Crystal	Symmetry	Case	Theory	Result
Ir2Os4Hf3Sc3	P4/mmm	-	r2SCAN	plasma energy in r2SCAN 4.41 eV; resistivity at 300 K of a square wire 8 nm wide in r2SCAN 17.0 μΩ cm; phonon-limited resistivity at 77 K by Ziman's formula in r2SCAN 0.49 μΩ cm; Drude lifetime of the electrons at 300 K 78.7 fs; rise of the phonon-limited resistivity with temperature at 300 K in r2SCAN 0.368 % per K; ratio of the highest to the lowest resistivity by direction in r2SCAN 1.47
Al3GaNb4Ta2	Amm2	spin-orbit: if heavy	the bands' velocities (r2SCAN, with PBEsol's spin-orbit correction)	plasma energy in r2SCAN 3.49 eV
AcMg2Cd4	I4/mmm	-	the bands' velocities (r2SCAN, with PBEsol's spin-orbit correction)	plasma energy in r2SCAN 4.37 eV
Ag2PdLi2	I4/mmm	-	r2SCAN	plasma energy in r2SCAN 7.37 eV; resistivity at 300 K of a square wire 8 nm wide in r2SCAN 13.6 μΩ cm; phonon-limited resistivity at 77 K by Ziman's formula in r2SCAN 0.91 μΩ cm; Drude lifetime of the electrons at 300 K 18.5 fs; rise of the phonon-limited resistivity with temperature at 300 K in r2SCAN 0.366 % per K; ratio of the highest to the lowest resistivity by direction in r2SCAN 1.12
Dy2Zn17	R-3m	-	r2SCAN	plasma energy in r2SCAN 4.46 eV; resistivity at 300 K of a square wire 8 nm wide in r2SCAN 37.3 μΩ cm; phonon-limited resistivity at 77 K by Ziman's formula in r2SCAN 3.08 μΩ cm; Drude lifetime of the electrons at 300 K in r2SCAN 14.5 fs; rise of the phonon-limited resistivity with temperature at 300 K in r2SCAN 0.352 % per K; ratio of the highest to the lowest resistivity by direction 1.15
alpha-Zr5Si4	-	-	r2SCAN	plasma energy in r2SCAN 2.25 eV; resistivity at 300 K of a square wire 8 nm wide in r2SCAN 95.2 μΩ cm; phonon-limited resistivity at 77 K by Ziman's formula in r2SCAN 10.00 μΩ cm; Drude lifetime of the electrons at 300 K in r2SCAN 11.7 fs; rise of the phonon-limited resistivity with temperature at 300 K in r2SCAN 0.384 % per K; ratio of the highest to the lowest resistivity by direction 2.21
Hf2BAs	P63/mmc	spin-orbit: if heavy	the bands' velocities (r2SCAN, with PBEsol's spin-orbit correction)	plasma energy in r2SCAN 3.88 eV
Pd8LuCa7	Pm-3m	spin-orbit: if heavy	the bands' velocities (r2SCAN, with PBEsol's spin-orbit correction)	plasma energy in r2SCAN 4.19 eV